First-principles data

acetylacetone dissociation (Hacac* → acac* + H*) on Rh(100), Hacac: acetylacetone (enol), acac: acetylacetonate by r²SCAN+rVV10//rev-vdW-DF2 (remark: the same calculation in rev-vdW-DF2 missed its lab check) => transition-state energy relative to the adsorbed reactant 0.96 eV, transition-state energy relative to the gas-phase reactant -1.66 eV
loss of a (CH3)3CN ligand from adsorbed Mo((CH3)3CN)2Cl2 to give adsorbed Mo((CH3)3CN)Cl2 and adsorbed (CH3)3CN on Mo(110) carrying 11.4 Si per nm², 1.75 nm² surface supercell by r²SCAN+rVV10//rev-vdW-DF2 (remark: the same calculation in rev-vdW-DF2 missed its lab check on clean surfaces' barriers; the surface itself rearranges; an adsorbed state may be short-lived; the barrier may be too high, as the path starts above the reactants' lowest state) => transition-state energy relative to the adsorbed reactant 0.92 eV
the reaction Al(C2H5)(EtCp)* → Al(C2H5)* + (EtCp)* on Al/Ru-terminated RuAl(110) by r²SCAN+rVV10//rev-vdW-DF2 (remark: the same calculation in rev-vdW-DF2 missed its lab check; an adsorbate's ring lies on the surface, and has nearly left its metal; the slab's lower magnetic state isn't used) => transition-state energy relative to the adsorbed reactant 0.33 eV
H atom transfer from adsorbed CH2CH to the Al-terminated Ni2Al3(10-11) surface, leaving C2H2* by r²SCAN+rVV10//rev-vdW-DF2 (remark: the same calculation in rev-vdW-DF2 missed its lab check) => transition-state energy relative to the adsorbed reactant 0.70 eV
reaction Al(CH3)* → Al* + CH3* on Al/Rh-terminated RhAl(110) precovered with 15.8 Al per nm², 1.01 nm² surface supercell by RPBE//rev-vdW-DF2 (remark: the surface itself rearranges) => transition-state energy relative to the adsorbed reactant 0.91 eV, Ea of the reverse step, with the products adsorbed apart as the reference 0.64 eV
reaction Ru(CH3NC(CH3)NCH2)(Me-amd)* → Ru(Me-amd)* + CH3NC(CH3)NCH2* on Ru(10-15), Me-amd: N,N'-dimethylacetamidinate by r²SCAN+rVV10//rev-vdW-DF2 (remark: the same calculation in rev-vdW-DF2 missed its lab check) => transition-state energy relative to the adsorbed reactant 0.23 eV
*CH3C(CH)(O)O → *CH3C(C)(O)O + *H over Ir(100) by r²SCAN+rVV10//rev-vdW-DF2 (remark: the same calculation in rev-vdW-DF2 missed its lab check) => transition-state energy relative to the adsorbed reactant 0.80 eV
reaction HfCpCl* → Hf(Cp)* + Cl* on Hf/N-terminated HfN(100) by r²SCAN+rVV10//rev-vdW-DF2 (remark: the same calculation in rev-vdW-DF2 missed its lab check) => transition-state energy relative to the adsorbed reactant 1.15 eV
reaction Co(tmeda)Cl2* → Co(tmeda)Cl* + Cl* on Si-terminated CoSi2(111), tmeda: tetramethylethylenediamine by r²SCAN+rVV10//rev-vdW-DF2 (remark: the same calculation in rev-vdW-DF2 missed its lab check) => transition-state energy relative to the adsorbed reactant 0.07 eV, transition-state energy relative to the gas-phase reactant -2.23 eV
reaction Ni(cyclo[CCHCHCHCH])(CH2CHCH2)* → Ni(CH2CHCH2)* + cyclo[CCHCHCHCH]* on Ni/Si-terminated NiSi(010) (axes b < a < c) by optB88-vdW//rev-vdW-DF2 (remark: the same calculation in rev-vdW-DF2 missed its lab check; an adsorbate's ring lies on the surface, and has nearly left its metal) => transition-state energy relative to the adsorbed reactant 0.32 eV
Al(CH3CH(CH2)CH3)3Cl* ⟶ Al(CH3CH(CH2)CH3)2Cl* + CH3CH(CH2)CH3* over Al-terminated D023-ZrAl3(110) by RPBE//rev-vdW-DF2 (remark: the barrier may be too low, as DFT didn't follow the whole path) => transition-state energy relative to the adsorbed reactant 0.41 eV
the reaction acac* → CH3C(O)CHC(CH2)O* + H* on Al/Cu-terminated θ-CuAl2(101), acac: acetylacetonate by RPBE//rev-vdW-DF2 => transition-state energy relative to the adsorbed reactant 1.29 eV
reaction Si(CH3)(N(C(CH3)(NCH(CH3)2))(CH(CH3)2))* → SiN(C(CH3)(NCH(CH3)2))(CH(CH3)2)* + CH3* on Co(0001) by optB88-vdW//rev-vdW-DF2 (remark: the same calculation in rev-vdW-DF2 missed its lab check) => transition-state energy relative to the adsorbed reactant 1.71 eV
SiH3Cl(ads) → SiH3(ads) + Cl(ads) on Si-terminated Mo3Si(110), N(CH3)2-precovered at 3.7 nm⁻², 1.35 nm² surface supercell by r²SCAN+rVV10//rev-vdW-DF2 (remark: the same calculation in rev-vdW-DF2 missed its lab check on clean surfaces' barriers; an adsorbed state may be short-lived; the layer rearranges into a higher form than its reference, and a lower one may exist; the search may have missed a lower arrangement of the layer) => transition-state energy relative to the adsorbed reactant 0.43 eV
*CH2N → *CH2 + *N over Pt(111) by r²SCAN+rVV10//rev-vdW-DF2 (remark: the same calculation in rev-vdW-DF2 missed its lab check) => transition-state energy relative to the adsorbed reactant 1.93 eV
scission of SiH3CH3* into CH3* and SiH3* on Si-terminated TiSi2 (111) in the C54 structure, precovered with 3.7 N(CH3)2 per nm², 1.36 nm² surface supercell by rev-vdW-DF2 (remark: this method missed its lab check on clean surfaces' barriers; the layer rearranges into a higher form than its reference, and a lower one may exist) => transition-state energy relative to the adsorbed reactant 1.90 eV, Ea of the reverse step, with the products adsorbed apart as the reference 1.49 eV, transition-state energy relative to the gas-phase reactant 1.60 eV
the reaction SiCl2CH3* → SiClCH3* + Cl* on Si-terminated Mo5Si3(110) by r²SCAN+rVV10//rev-vdW-DF2 (remark: the same calculation in rev-vdW-DF2 missed its lab check) => transition-state energy relative to the adsorbed reactant 0.30 eV
reaction Sc(CH3NCH2)(N(CH3)2)2* → Sc(N(CH3)2)2* + CH3NCH2* on Sc/Si-terminated ScSi(010) (axes c < a < b) by r²SCAN+rVV10//rev-vdW-DF2 (remark: the same calculation in rev-vdW-DF2 missed its lab check; further bonds break past the saddle) => transition-state energy relative to the adsorbed reactant 1.94 eV
the reaction cyclo[C(CH3)(SiH)CHCHCHCH]* → cyclo[C(CH3)(Si)CHCHCHCH]* + H* on Si-terminated ZrSi2(021) (axes c < a < b) by r²SCAN+rVV10//rev-vdW-DF2 (remark: the same calculation in rev-vdW-DF2 missed its lab check) => transition-state energy relative to the adsorbed reactant 0.42 eV
HBr* dissociation step to Br* + H* on Al3Sc(111), Al/Sc termination, 8.6 Br per nm² precoverage, 1.16 nm² surface supercell by optB88-vdW//rev-vdW-DF2 (remark: the same calculation in rev-vdW-DF2 missed its lab check on clean surfaces' barriers; the barrier may be too low, as DFT didn't follow the whole path) => transition-state energy relative to the adsorbed reactant 0.73 eV, Ea of the reverse step, with the products adsorbed apart as the reference 1.23 eV, transition-state energy relative to the gas-phase reactant 0.47 eV
the reaction IrCl* → Ir* + Cl* on Al/Ir-terminated IrAl(110) precovered with 6.8 Al(CH3) per nm², 1.02 nm² cell by rev-vdW-DF2 (remark: this method missed its lab check on clean surfaces' barriers; only an estimate, as no saddle converged) => transition-state energy relative to the adsorbed reactant 1.98 eV, ΔEa,app (covered − clean), with gas-phase reference states -0.61 eV
the reaction Al(N(CH3)2)2(Me-amd)* → Al(N(CH3)2)2* + Me-amd* on Al/Cu-terminated η2-CuAl(001) (axes b < c < a), Me-amd: N,N'-dimethylacetamidinate by rev-vdW-DF2 (remark: this method missed its lab check; the barrier may be too low, as DFT didn't follow the whole path) => transition-state energy relative to the adsorbed reactant 0.87 eV, transition-state energy relative to the gas-phase reactant -2.18 eV
dissociation of adsorbed NiCl2 into adsorbed NiCl and Cl on Al/Ni-terminated NiAl(110) at a preadsorbed Ni coverage of 22.4 nm⁻², 0.94 nm² surface supercell by rev-vdW-DF2 (remark: this method missed its lab check on clean surfaces' barriers; the surface itself rearranges; the layer rearranges into a higher form than its reference, and a lower one may exist; an adsorbed state may be short-lived; the saddle has no imaginary mode on a rigid slab; the program warned about an electronic state; the saddle is mainly another motion than the bond's breaking) => transition-state energy relative to the adsorbed reactant 0.24 eV
reaction Mo(N(CH3)2)4* → Mo(N(CH3)2)3* + N(CH3)2* on Si-terminated tetragonal MoSi2(112) precovered with 1.2 N(CH3)2 per nm², 1.65 nm² surface supercell by RPBE//rev-vdW-DF2 (remark: the saddle has no imaginary mode on a rigid slab; the barrier may be too low, as DFT didn't follow the whole path) => transition-state energy relative to the adsorbed reactant 0.00 eV, Ea of the reverse step, with the products adsorbed apart as the reference 2.73 eV, transition-state energy relative to the gas-phase reactant -0.15 eV